ScSb3Se4Te2 [Cm]
functional: hybrid DFT (HSE06)
calculated band gap: 0.97 eV

CoNb2Ni3 [P6_3/mmc, no. 194]
functional: DFT (r2SCAN)
remark: doubtful
lowest optical phonon at the zone centre (negative if imaginary): 57.05 cm⁻¹

Ir2MnTe6 [C2/m, no. 12], (010) facet, 5.9 Å film
functional: hybrid DFT (HSE06)
net moment: 0.41 μB per atom

AgCl6CsSn [P312, no. 149], neutral Cu_i center, 27-atom cell, from the pure elements
functional: DFT (r2SCAN)
defect formation energy: 0.86 eV

Ba2CrO3F [P4/nmm]
functional: DFT (PBEsol)
largest spin moment on one atom: 2.348 μB

MoNb5Ti2 [I4/mmm, no. 139], Hf_Nb center (14-fold site), 1 in 20
functional: rev-vdW-DF2
density of states within about 0.4 eV of the Fermi level: 1.462 states/eV per atom

Al4As3InSb2 [Cm, no. 8], (010) facet, 6.3 Å film
functional: DFT (r2SCAN)
electron affinity: 4.82 eV

Ir2RuY4 [R-3m, no. 166], neutral Y_Ru center, 28-atom cell
functional: DFT (r2SCAN)
density of states within about 0.4 eV of the Fermi level: 0.553 states/eV per atom

Pd3Au3Ag [P63/m], (0001) surface, 11.7 Å film
functional: hybrid DFT (HSE06)
density of states within about 0.2 eV of the Fermi level: 0.322 states/eV per atom

F2TlV, (11-20)-oriented slab, about 10 Å thick (on the ordered crystal's own axes), with In for the outermost Tl
functional: DFT (PBEsol)
density of states within about 0.2 eV of the Fermi level: 0.425 states/eV per atom
spin polarisation near the Fermi level: 52.12 %
largest spin moment on one atom: 2.333 μB

BiLaO6Ru2 [R3, no. 146], neutral Va_Ru center (site 2 of 2), 30-atom cell, from the pure elements
functional: TM
remark: doubtful: it includes the strain energy of another functional's geometry
defect formation energy: -0.19 eV

InLa2Zn [P4/mmm, no. 123], (110) facet, 13.3 Å film
functional: r²SCAN+SOC
density of states within about 0.2 eV of the Fermi level: 0.989 states/eV per atom